Simulation summary

| Formula | Symmetry | Case | Functional | Remark | Result |
|---|---|---|---|---|---|
| bare Si(100) in the p(2×2) buckled-dimer reconstruction | - | C atom (in CH3; bonded to 3 H, and to Si of the surface) of reacted AlMeCl2 (split into AlCl2 (on Si) and CH3 (on Si)), surface coverage 0.85 nm⁻² | r2SCAN+rVV10 | other products may be lower | bond length C-H 1.09 Å; bond length C-Si (to the surface) 1.88 Å; height above the adsorbate-free surface's top heavy atom 1.5 Å |
| RhSi | P213 | free-standing 0.84 nm diameter [100] nanowire, 20 atoms per repeat, as Rh10Si10, 300 K, current along the wire | RPBE on rescaled r2SCAN geometries | not checked against measurements | ballistic conductance 2.41 G₀; ballistic conductance per cross-sectional area 0.332 ×10¹⁵ S/m²; ratio to the bulk's ballistic conductance per area 3.26; ratio to the bulk's conductivity (at the same constant relaxation time) 2.47 |
| amorphous oxide with a metal composition of In:Ga:Zn = 1:3:6 | - | Zn atom (bonded to 4 O; 2.49 Å from the defect) at an O vacancy holding two H (charge 0; as two H on metals; the missing O was bonded to 1 In, 1 Ga and 2 Zn; nearest metals Ga at 1.8 Å, Zn at 1.8 Å, Zn at 2.5 Å, In at 2.9 Å and Zn at 3.5 Å) | LAK on r2SCAN geometries | such values missed their lab check; a learned potential made the glass; includes a lasting rearrangement of the glass | quadrupole coupling C_Q of ⁶⁷Zn -18.2 MHz |
| Ga2O3 in the amorphous state | - | O atom (neighbours Ga at 1.83 Å (which has 4 O), Ga at 1.92 Å (5 O), Ga at 1.99 Å (3 O); 3.23 Å from the defect) at an O vacancy (charge 0; the missing O was bonded to 3 Ga; nearest metals Ga at 1.6 Å, Ga at 1.6 Å, Ga at 3.0 Å, Ga at 3.1 Å and Ga at 3.8 Å), 1 eV broadening, energies calibrated against the measured ZnO peak | LAK with a full core hole on r2SCAN geometries | not checked against measurements; a learned potential made the glass | peak cross-section of the O K-edge absorption (1st of 3 peaks) 1.23 Mb; peak cross-section of the O K-edge absorption (2nd of 3 peaks) 1.19 Mb; peak cross-section of the O K-edge absorption (3rd of 3 peaks) 0.40 Mb |
| Ni substituting for Si at the coincidence interface of Pnma NiSi(010) with Ta-terminated WC-type TaN(0001) | - | substituting on the most compressed Si site, one antisite atom per 1.42 nm², matched at 5:19 surface cells, rotated by 7.4°, TaN strained by 3.5% and -3% | r²SCAN | not checked against measurements; an idealized interface, with no sites tried inside the TaN | segregation energy from a substitutional site in bulk NiSi (negative if bound) 0.45 eV |
| As on the Si site at the (113) twin boundary in C54 TiSi2 | - | replacing Si at 2.1 Å from the GB plane, one solute per 0.72 nm² of boundary, axes chosen so that a < b < c | r²SCAN | not checked against measurements | segregation energy from a substitutional site in bulk TiSi2 (negative if bound) -0.11 eV |
| Si3Ge (P-4m2) with In on 12.5% of the Ge sites (1.5×10²¹ cm⁻³) | - | ordered alloy, periodic array of neutral dopants, at the undoped r2SCAN lattice, no spin-orbit coupling | LAK on r2SCAN geometries | not checked against measurements | number of free holes per dopant 1 |
| single He atom on a pristine freestanding 1H-WS2 monolayer | - | translocation transition state | r2SCAN+rVV10 | - | harmonic wavenumber of the guest with the sheet held still (highest mode) 938 cm-1; harmonic wavenumber of the guest with the sheet held still (2nd highest mode) 895 cm-1; real wavenumber along the path with the sheet held still 164 cm-1 |
| m-zirconia | - | Va_Zr defect, charge -1, spin 1/2, about C1 symmetry, nucleus: Zr with 7 O at 1.92 to 2.75 Å, 2.75 Å from the atom with the most spin | PBEsol on HSE06 geometries | the state is in doubt | quadrupole coupling eQVzz/h of ⁹¹Zr -63.1 MHz; net spin on the atom (in its Voronoi cell) -0.004 electrons |
| interstitial N in a stack of amorphous SiO2 between Ru(0001) electrodes with 1.1 more O per nm² | - | 1.0 Å from the electrode's outer plane at interface 1, 10.5×10¹³ per cm² | LAK | one site in one model | number of Bader electrons that the electrode gains from the defect -0.96; Bader charge of the N atom -0.98 e |
| amorphous In-Ga-Zn oxide (In:Ga:Zn = 10:1:1) | - | O atom (of a hydroxyl; neighbours Ga at 1.95 Å (which has 4 O), In at 2.40 Å (6 O), In at 2.58 Å (6 O); H at 0.989 Å; 0.99 Å from the defect) at interstitial H (charge -1; as a hydroxyl; nearest metals Ga at 2.4 Å, In at 2.8 Å, In at 3.0 Å, In at 3.1 Å and In at 3.1 Å) | r²SCAN | not checked against measurements; a learned potential made the glass; metals trap two of the electrons, and in HSE06 such forms are almost never as stable as charge +1; includes a lasting rearrangement of the glass; without the cell's charged background, about 0.2 eV higher per unit of positive charge; with the core hole its sign may differ | initial-state O 1s binding-energy shift (relative to its element's mean in the defect-free film) 0.67 eV; initial-state O 1s binding-energy shift (relative to the same atom without the defect) 0.37 eV |
| InGaZnO4 in the amorphous state | - | O atom (bonded to 2 Ga and 1 Zn; 3.83 Å from the defect) at an O vacancy holding one H (charge +1; as H on metal; the missing O was bonded to 1 Ga and 2 Zn; nearest metals Zn at 1.8 Å, Zn at 2.6 Å, Ga at 3.5 Å, Zn at 3.6 Å and Zn at 3.6 Å) | r²SCAN | such values missed their lab check; a learned potential made the glass; includes a lasting rearrangement of the glass | quadrupole coupling C_Q of ¹⁷O 5.19 MHz; field-gradient asymmetry η 0.71 |
| amorphous In-Ga-Zn oxide (In:Ga:Zn = 5:1:6) | - | In atom (with a share of the trapped electrons; neighbours O at 2.10, 2.10 and 2.13 Å; nearest metal Ga at 2.59 Å; 1.78 Å from the defect) at an O vacancy (charge 0; the missing O was bonded to 2 In and 1 Ga; nearest metals Ga at 1.5 Å, In at 1.8 Å, Zn at 3.2 Å, In at 3.3 Å and Zn at 3.4 Å) | HSE06 ΔSCF on r2SCAN geometries | not checked against measurements; a learned potential made the glass; includes a lasting rearrangement of the glass | core-level In 3d binding-energy shift (relative to its element's mean in the defect-free film) -0.55 eV |
| Mo(110) (clean surface) | - | reaction MoCl5 → MoCl4* + Cl* at a full inhibitor layer of methanethiol (bound by MeSH → CH3S* + ½ H2; 7.8 per nm²), less one molecule per cell,, 10 Pa gas pressure, 1.54 nm² cell | transition-state theory on r2SCAN+rVV10 | not checked against measurements; each molecule is taken to wait as the bound ion; from a constrained structure, not a true saddle; the adsorbed precursor is ionized, so this holds only at about one per cell; the inhibitors move aside, over an unknown barrier; with estimated vibrations | Arrhenius activation energy of the reaction from the adsorbed state (400 °C) 0.96 eV; log10 of the prefactor of the reaction from the adsorbed state in s⁻¹ (400 °C) 12.0; log10 of the rate constant of the reaction from the adsorbed state in s⁻¹ (400 °C) 4.8; log10 of the forward rate per site in s⁻¹, ignoring the reverse reaction (400 °C) 4.0 |
| gaseous Ir(acac)(chd) | - | name: (acetylacetonato)(1,3-cyclohexadiene)iridium | binary-encounter-Bethe (BEB) theory on Hartree-Fock orbitals with an ωB97M-V threshold | not checked against measurements; Hartree-Fock's electronic state may differ from DFT's | peak total electron-impact ionization cross section 34.5 Å²; electron energy at the peak of the ionization cross section 78 eV |
| reaction H2* → 2 H* on Al/Ni-terminated NiAl(110) precovered with 7.5 Cl per nm² | - | surface cell area 0.94 nm² | rev-vdW-DF2 | not checked against measurements | reaction energy (each species adsorbed separately) -0.45 eV |
| Al(CH3)3 + CuCl → Al(CH3)3Cl + Cu reaction with all species adsorbed on Al-terminated θ-CuAl2(001) | - | - | harmonic transition-state theory on r2SCAN+rVV10//rev-vdW-DF2 | the same calculation in rev-vdW-DF2 missed its lab check on barriers | log10 of the forward rate constant in s⁻¹ (200 °C, per site at unit coverages) 7.7; log10 of the forward rate constant in s⁻¹ (300 °C, per site at unit coverages) 8.5; log10 of the forward rate constant in s⁻¹ (400 °C, per site at unit coverages) 9.0 |
| non-crystalline In-Ga oxide of metal composition In:Ga = 1:5 | - | O atom (neighbours Ga at 1.93 Å (which has 4 O), Ga at 2.17 Å (6 O), In at 2.19 Å (6 O), In at 2.36 Å (6 O); 2.62 Å from the defect) at an O vacancy holding two H (charge +1; as H2; the missing O was bonded to 3 Ga; nearest metals Ga at 2.2 Å, Ga at 2.2 Å, Ga at 2.5 Å, In at 3.5 Å and Ga at 3.7 Å) | HSE06 on r2SCAN geometries | a learned potential made the glass; it may ionize in a larger cell; this form is never the stable one in HSE06 | net s spin on the atom (in its PAW sphere) 0.005 electrons; net p spin on the atom (in its PAW sphere) 0.040 electrons |
| conversion of adsorbed cyclo[CCHCHCHCH] to adsorbed CHCHCHCCH on HfN(100) terminated by both Hf and N | - | - | optB88-vdW//rev-vdW-DF2 | not checked against measurements; the program warned about an electronic state | reaction energy (each species adsorbed separately) 1.04 eV |
| a-HfO2 slab with 6.7 surface OH per nm² | - | reaction C6H15OSi* + H* → C6H16OSi at a full inhibitor layer of butyl(dimethylamino)dimethylsilane (bound by SiMe2(nBu)(NMe2) + H* → SiC6H15* + C2H7N; 2.5 per nm²), 1.19 nm² supercell | optB88-vdW//r2SCAN+rVV10 | r2SCAN+rVV10 missed its lab check on layers' densities and losses; one patch of a glass that a learned potential made | reaction energy (to the adsorbed products) 0.18 eV |
| Pca2_1 Hf0.5Zr0.5O2 (101) slab in vacuum (8 cation layers) | - | polar axis c, Hf and Zr in alternate planes, with 1 × (O replaced by N on the positive face and O replaced by F on the negative face) per 37 Å² cell | r2SCAN+rVV10 | not checked against measurements | mean bond length in cation layer 1 (counted from the polarization's positive face) 2.052 Å; mean bond length in cation layer 2 (counted from the polarization's positive face) 2.131 Å; mean bond length in cation layer 3 (counted from the polarization's positive face) 2.151 Å; mean bond length in cation layer 4 (counted from the polarization's positive face) 2.137 Å; mean bond length in cation layer 5 (counted from the polarization's positive face) 2.135 Å; mean bond length in cation layer 6 (counted from the polarization's positive face) 2.138 Å |
| rutile-type TiO2 with 1 Ca on the Ti sublattice and 2 F on the O sublattice per 16-formula-unit cell | - | lowest in energy of the configurations sampled, zero-stress P1 structure, undistorted rutile axes a ≤ b, monodomain at 0 K with strain held fixed | r2SCAN+rVV10 with PBEsol's Born charges and ε∞ | this method missed its lab check; the rutile cell can't hold a distortion that may lower it; the cell is polar, so this may be a frozen ferroelectric's response; undoped rutile TiO2 comes out much too soft | mean static permittivity 229; static permittivity along a 208; static permittivity along b 209; static permittivity along c 270 |
| surface-bound CH3C(CH2)(CH3)N on silicon-terminated tetragonal MoSi2(112) | - | - | optB88-vdW//rev-vdW-DF2 | the same calculation in rev-vdW-DF2 missed its lab check; the surface itself rearranges | formation energy (against CH4(g), NH3(g) and H2(g)) 1.72 eV |
| 4-atom aluminum cluster on the (111) surface of platinum | - | most stable cluster geometry obtained, surface reaction not included | r2SCAN+rVV10 | this method missed its lab check; a larger cell may hold a lower, longer shape; rests on an intact structure that is metastable against reacting with the surface; the program warned about an electronic state | binding energy per atom against isolated adatoms (positive if bound) -0.12 eV; energy to detach one atom as an isolated adatom -0.20 eV; energy per atom relative to the bulk metal -1.42 eV; binding energy per atom against free atoms (positive if bound) 5.16 eV; energy to split into adsorbed clusters of 2 and 2 atoms -0.22 eV |